Calculated properties

compound	case	method	remark	energy cost of releasing the etch product from the surface into the gas phase [eV]
surface-fluorinated monoclinic HfO2(-111) (F coverage: 18.3 atoms/nm²)	reaction Hf(CH3COO)3* + F* → Hf vacancy + HfF(CH3COO)3(g) at a top Hf atom (originally bonded to 6 F; already out on the surface, 6.3 Å from its lattice site), on a reconstructed surface, cell area 1.31 nm²	ωB97M-V//r²SCAN+rVV10	not checked against measurements; includes a rearrangement of the surface; the last uptake includes an O atom's return to its site; the surface has many rebuilt forms, and lower ones may exist; the surface is metastable, as it has a lower form	4.26
6-fold site of α-AlF3(01-12)	reaction Al(OiPr)2* + F* → Al vacancy + AlF(OiPr)2(g) at a top Al atom (originally bonded to 6 F), in-plane supercell area: 1.92 nm2	RPBE//r²SCAN+rVV10	not checked against measurements; a state may be metastable	2.54
beta-ZrF4 (100)	reaction Zr(tfac)3* + F* → Zr vacancy + ZrF(tfac)3(g) (tfac = trifluoroacetylacetonate) at a top Zr atom (originally bonded to 6 F), in-plane supercell area: 1.54 nm2	r²SCAN+rVV10	not checked against measurements; a state may be metastable; crowded by its periodic images	4.06
(100) surface of β-ZrF4 with one ZrF4 unit added	reaction Zr(dmae)* + 3 F* → ZrF3(dmae)(g) (dmae = 2-dimethylaminoethoxide) at the added Zr atom (originally bonded to 6 F), in-plane supercell area: 1.54 nm2	RPBE//r²SCAN+rVV10	not checked against measurements	0.36